Ni-doped Σ11 (113)[1-10] symmetric tilt grain boundary in bcc Mo, solute on the Mo site 1.1 Å away from the interface plane, boundary area of 0.99 nm² per solute atom
functional: r2SCAN
remark: this method missed its lab check
energy of the segregated solute minus that of the solute on a substitutional site in bulk Mo: -0.96 eV